Computed values

| crystal | space group | system | functional | remark | result |
|---|---|---|---|---|---|
| aqueous-phase hydrolysis of the Si-O linkage by H3O⁺ in the Si(OH)F2-OSiH3 cluster representing SiO2 | - | no further explicit waters, etchant at 1 mol/L, associative path | PBE0-D3(BJ)/SMD//B3LYP-D4 | this method missed its lab check; the change with temperature is unreliable; with so few waters the barrier may be far off | base-10 logarithm of the per-bond Eyring rate in s⁻¹ at 80 °C and an etchant concentration of 1 mol L⁻¹ -2.4; base-10 logarithm of the per-bond Eyring rate in s⁻¹ at 160 °C and an etchant concentration of 1 mol L⁻¹ -0.8 |
| reaction Al(CH3CH(CH2)CH3)2(MeCp)* → Al(CH3CH(CH2)CH3)2* + (MeCp)* on Al-terminated D023-ZrAl3(110) | - | - | r²SCAN+rVV10//rev-vdW-DF2 | the same calculation in rev-vdW-DF2 missed its lab check | activation energy (E_a) relative to the adsorbed reactant state 0.29 eV; transition-state energy referenced to the vapour-phase reactant -1.06 eV |
| amorphous ternary oxide containing gallium and zinc in a mole ratio of 1 to 5 | - | O atom (bonded to 4 Zn; 3.82 Å from the defect) at interstitial H (charge -1; as a hydroxyl; nearest metals Zn at 2.3 Å, Zn at 2.3 Å, Zn at 2.4 Å, Zn at 2.6 Å and Zn at 2.9 Å) | r²SCAN | not checked against measurements; a learned potential made the glass; it may ionize in a larger cell; metals trap two of the electrons, and in HSE06 such forms are almost never as stable as charge +1; includes a lasting rearrangement of the glass; without the cell's charged background, about 0.2 eV higher per unit of positive charge; with the core hole its sign may differ | ΔE_B(O 1s, initial state) with respect to the pristine-film O average -0.21 eV; defect-induced initial-state shift in the O 1s binding energy of the same atom -0.11 eV |
| dissociation of adsorbed CH3CH(CH3)OH into adsorbed CH3C(CH3)OH and H on CO-precovered Mo(110) (10.7 CO per nm²) | - | simulation cell of 1.12 nm² in the surface plane | r²SCAN+rVV10//rev-vdW-DF2 | the same calculation in rev-vdW-DF2 missed its lab check on clean surfaces' barriers; the barrier may be too high, as the path starts above the reactants' lowest state; the layer rearranges into a higher form than its reference, and a lower one may exist; the barrier may be too low, as DFT didn't follow the whole path | activation energy (E_a) relative to the adsorbed reactant state 1.20 eV; transition-state energy referenced to the vapour-phase reactant 0.93 eV |
| reaction Ru(CH3)Cp(CO)2* → Ru(CH2)Cp(CO)2* + H* on Ru(0001) precovered with 1.9 (Cp) per nm² | - | simulation cell of 1.59 nm² in the surface plane | RPBE//rev-vdW-DF2 | - | transition-state energy referenced to the vapour-phase reactant 0.73 eV |
| Co | P63/mmc | S migration by the interstitial mechanism, ferromagnetic | r²SCAN on rescaled RPBE geometries | not checked against measurements; this functional tends to overestimate metals' moments | migration barrier for 3D diffusion without ZPE correction 0.90 eV; 3D diffusion barrier with RPBE zero-point correction 0.89 eV |
| fluorinated monoclinic HfO2(001), with 7.6 bridging F per nm², then modified (added HF: 0.9 per nm²) | - | recoil ejection of HfF from the surface, kick along the outward normal to the group HfF as a whole, which has 4 Hf-O and 2 Hf-F bonds to the surface and whose Hf lies 1.74 Å below the highest atom, 1.06 nm² cell at 0 K, one trajectory after a recoil of 14.12 eV, the departing fragment being the kicked atoms with any ligands that hung on them, less any that have broken away | r²SCAN molecular dynamics | may be off, as the trajectory didn't conserve energy well | restoring (binding) force on the ejecting fragment at 14.8 fs 4.16 eV/Å; restoring (binding) force on the ejecting fragment at 29.8 fs 4.23 eV/Å; restoring (binding) force on the ejecting fragment at 46.3 fs 5.05 eV/Å; restoring (binding) force on the ejecting fragment at 64.3 fs 4.80 eV/Å; restoring (binding) force on the ejecting fragment at 88.3 fs 4.36 eV/Å; restoring (binding) force on the ejecting fragment at 119.8 fs 1.07 eV/Å |
| Ti(N(CH3)2)2Cl2 adsorbed on Al-terminated γ-TiAl(110) precovered with 3.7 N(CH3)2 per nm² | - | simulation cell of 1.37 nm² in the surface plane | r²SCAN+rVV10//rev-vdW-DF2 | the same calculation in rev-vdW-DF2 missed its lab check on clean surfaces; the slab's lower magnetic state isn't used | binding energy to the surface (negative if bound) -0.64 eV |
| bare W(110) | - | surface W atom (bonded to 10 W, and to N of the adsorbate; 0.1 Å above the adsorbate-free surface's top heavy atom) beside intact adsorbed NF3, coverage 0.88 per nm² | PBEsol ΔSCF on r²SCAN+rVV10 geometries | its lab check passed, but had no case like this; at best metastable, as a reacted form is lower | E_B(W 4f7/2) (E_F = 0, calibrated to one experimental line) 31.21 eV; XPS chemical shift of W 4f7/2 from the substrate component -0.18 eV |
| hydroxylated α-Al2O3(0001) with a bridging OH density of 15.3 nm⁻² | - | band of the C-O stretch of CO bonded to Ru (the lower in wavenumber of 2 such; one mode per cell) at the reacting site after the step Ru(dmbd)(CO)3 → Ru(dmbd)(CO)2* + CO (dmbd = 2,3-dimethylbutadiene), lateral cell size 1.4 nm² | GGA-PBEsol | not checked against measurements; the product may have lower forms | out-of-plane IR intensity per cell 0.0 km/mol |
| ScAl | Pm-3m | V on Sc's site | r²SCAN | not checked against measurements | V impurity formation energy, referenced to bulk V and bulk Sc 1.20 eV |
| Si₂Ge≡Si• centre near the interface of SiO2 on Si0.75Ge0.25(110) pseudomorphically strained to Si | - | 0.8 Å into the Si0.75Ge0.25 from interface 2, total charge 0, reaction: Si• + H2O → Si-OH + H | HSE | one path at one site in one model; the bonds that change differ from those named; the released atom ends up bonded, not free; an end point may not be fully relaxed; not checked against measurements | energy at the top of the minimum-energy path relative to the unreacted neutral dangling bond and isolated H2O 1.17 eV; ΔE_FS vs. DB⁰ + H2O(g) 0.76 eV |
| a-In–Ga–Zn–O with cation ratio In:Ga:Zn = 5:1:3 | - | Ga atom (bonded to 4 O; 2.71 Å from the defect) at interstitial H (charge -1; as a hydroxyl; nearest metals In at 2.5 Å, In at 2.6 Å, In at 2.6 Å, Ga at 2.7 Å and Zn at 3.0 Å) | r²SCAN | such values missed their lab check; a learned potential made the glass; it may ionize in a larger cell; metals trap two of the electrons, and in HSE06 such forms are almost never as stable as charge +1 | ⁷¹Ga quadrupole coupling constant (C_Q) 12.1 MHz; asymmetry η_Q of the quadrupole coupling tensor 0.73 |
| C | Fd-3m | Te migration by the vacancy mechanism, path: the lowest for long-range travel, on C's site, paired with a vacancy of C, charge 0 | HSE | depends on the cell's size | activation energy for migration 10.95 eV |
| a-In–Ga–Zn–O with cation ratio In:Ga:Zn = 2:1:3 | - | Zn atom (bonded to 3 O at 1.81 to 2.02 Å), undefected host, quenched structure no. 5 | HSE06 on r²SCAN geometries | such values missed their lab check; a learned potential made the glass | ⁶⁷Zn quadrupolar coupling constant C_Q 52.3 MHz |
| Si–H bond breaking by F⁻ attack on SiH(GeH3)(OH)-H in water (cluster model for SiGe) | - | associative alternative to the lowest reaction path identified, at 1 M etchant with 3 more explicit waters | ωB97M-V/C-PCM//B3LYP-D4 | this method missed its lab check; rough, as a constrained structure stands in for a saddle | overall free-energy barrier ΔG‡ (25 °C, largest climb from the reactants or any earlier minimum) 79.4 kJ/mol |